Simulation summary

[DFT (r2SCAN)] amorphous In-Ga-Zn oxide (In:Ga:Zn = 4:1:1), O atom (bonded to 2 In, 1 Ga and 1 Zn; 3.05 Å from the defect) at an O vacancy (charge +2; the missing O was bonded to 4 In; nearest metals In at 2.0 Å, In at 2.6 Å, In at 2.6 Å, In at 2.7 Å and In at 3.6 Å) (remark: not checked against measurements; a learned potential made the glass; includes a lasting rearrangement of the glass; without the cell's charged background, about 0.2 eV higher per unit of positive charge; with the core hole its sign may differ): initial-state O 1s binding-energy shift (relative to its element's mean in the defect-free film) = 0.13 eV, initial-state O 1s binding-energy shift (relative to the same atom without the defect) = 0.17 eV
[DFT (PBEsol)] cluster of 6 Sn atoms on the bare GaAs(110) surface, putative global minimum, unreacted with the surface (remark: the same calculation in r2SCAN+rVV10 missed its lab check; the program warned about an electronic state; the flat form isn't level): binding energy per atom against free atoms (positive if bound) = 3.34 eV
[PBEsol ΔSCF on r²SCAN+rVV10 geometries] hydroxylated α-Al2O3(0001), with 15.3 bridging OH per nm², Al atom (in C4H13AlNO; bonded to H, O and N, and to 3 O of the surface) of the adsorbed product of the step O-AlH2(NEtMe2)* + H2O → O-AlH(OH)(NEtMe2)* + H2 (earlier: AlH3(NEtMe2) binds at O-H and loses H as H2), coverage 0.73 per nm² (remark: its lab check passed, but had no case like this; its calibration, in a metal, may not carry over; the product may have lower forms): core-level Al 2p3/2 binding energy (from the vacuum level of the adsorbate-free surface, calibrated to one measured line) = 77.17 eV
[ωB97M-V//r²SCAN+rVV10] TiO2 termination of the clean tetragonal SrTiO3(001) surface, etch step *OH + *OH → *O + H2O(g) (H2O forming from OH and a neighbouring OH; once the site has reacted with 2 HCl), cell area 1.21 nm² (remark: not checked against measurements; other bonds change too; the initial surface may have a lower form): reaction energy (to the separated products, at the best site found) = 1.61 eV
[r²SCAN + Kubo-Greenwood on PBEsol geometries] nickel monosilicide [#62], random substitution of silicon by sulfur, 24% of Si sites, equivalent to 12.0 per 100 total lattice sites, no thermal vibrations, isotropic average: residual resistivity = 105 μΩ cm, residual resistivity per defect concentration = 8.8 μΩ cm per % of sites
[ωB97M-V/SMD//B3LYP-D4] transition state in the aqueous oxidation of the Si-Ge bond of SiH(GeH3)2-GeH3 (a cluster model of SiGe) by peracetic acid with HF, 3 further explicit waters, etchant at 1 mol/L, its parts already together, one-step oxidation; at this point: Si-O forms, Ge-O forms, Si-Ge breaks, O-O breaks and 2 H transfers: Si-Ge Wiberg bond order (bond to the leaving group) = 0.77, intrinsic atomic orbital charge on the central Si = 0.47 e, intrinsic atomic orbital charge on the leaving Ge = 0.19 e, Si-O Wiberg bond order (forming bond) = 0.41
[r²SCAN+rVV10] Sb_3/(2×2)-O/Ru(0001) (θ_O = 0.25 ML, O at hcp sites), putative global minimum, unreacted with the surface (remark: this method missed its lab check; the slab's magnetism may be an artefact): binding energy per atom against isolated adatoms (positive if bound) = -0.05 eV, binding energy per atom against free atoms (positive if bound) = 4.08 eV
[HSE06 ΔSCF on r²SCAN geometries] amorphous Ga-Zn oxide (Ga:Zn = 1:1), Ga atom (with a share of the trapped electrons; neighbours O at 1.86, 1.90 and 1.95 Å; nearest metal Zn at 2.40 Å; 4.0 Å from the defect) at interstitial H (charge -1; as a hydroxyl; nearest metals Zn at 2.4 Å, Ga at 2.4 Å, Zn at 2.4 Å, Zn at 2.6 Å and Ga at 3.2 Å) (remark: not checked against measurements; a learned potential made the glass; metals trap two of the electrons; includes a lasting rearrangement of the glass; without the cell's charged background, about 0.2 eV higher per unit of positive charge): core-level Ga 2p binding-energy shift (relative to its element's mean in the defect-free film) = -0.72 eV
[DFT (r2SCAN)] amorphous phase of In-Ga-Zn-O with 2:1:3 cation stoichiometry, In atom (bonded to 5 O; 2.79 Å from the defect) at interstitial H (charge -1; as a hydroxyl; nearest metals Ga at 2.3 Å, Zn at 2.6 Å, Ga at 2.6 Å, In at 2.8 Å and In at 2.8 Å) (remark: such values missed their lab check, which had only other elements; a learned potential made the glass; metals trap two of the electrons, and in HSE06 such forms are almost never as stable as charge +1; includes a lasting rearrangement of the glass): quadrupole coupling C_Q of ¹¹⁵In = 210 MHz, field-gradient asymmetry η = 0.69
[ωB97M-V/SMD//B3LYP-D4] aqueous AlF2(H2O)-NHAl(OH)2(H2O) + HCl reaction (Al–N cleavage, AlN cluster model), with 3 extra waters treated explicitly, 1 mol L⁻¹ preassembled etchant, metal first coordinates the incoming group (remark: this method missed its lab check; includes the metal's uptake of water; the metal may hold too few waters; forms with a further bridge, which can be much lower, were left out): electronic energy of the reactant complex relative to the separated reactants = -119.0 kJ/mol, electronic energy of the first transition state relative to the separated reactants (Al-Cl forms and H transfer) = -76.4 kJ/mol, electronic energy of the intermediate relative to the separated reactants (with the bond whole and a new group other than water on the metal) = -116.0 kJ/mol, electronic energy of the second transition state relative to the separated reactants (Al-N breaks) = -34.8 kJ/mol, electronic energy of the product complex relative to the separated reactants = -161.6 kJ/mol
[PBEsol on HSE06 geometries] wurtzite aluminum nitride [#186], defect pair of Ca at the Al position and Zr at the Al position (Ca_Al–Zr_Al), charge -1, spin 1/2, about Cs symmetry, nucleus: N with 3 Al at 1.88 Å and 1 Zr at 2.15 Å, 2.15 Å from the atom with the most spin: isotropic ¹⁴N hyperfine coupling a = -0.74 MHz, axial ¹⁴N hyperfine coupling b (A∥ = a + 2b) = 1.66 MHz, quadrupole coupling eQVzz/h of ¹⁴N = -0.70 MHz, net spin on the atom (in its Voronoi cell) = 0.048 electrons
[HSE06 ΔSCF on r²SCAN+rVV10 geometries] dried a-SiO2 with strained, exposed Si atoms and 1.4 free OH groups per nm², C atom (in C5H7O2; bonded to O and 2 C; one of 2 alike) of reacted acetylacetone (enol) (split into C5H7O2 (on Si) and H (on O)), adsorbate coverage of 0.69 per nm² (remark: not checked against measurements; one small patch, and a learned potential made the glass; the surface is metastable, as it has a lower form; other products may be lower; less sure, as electrons probably drifted into a level that the hole pulls down): core-level C 1s binding-energy shift (relative to C bonded to O and 2 C in gaseous Hacac, C-O 1.25 Å, C-C 1.43 to 1.50 Å) = 0.84 eV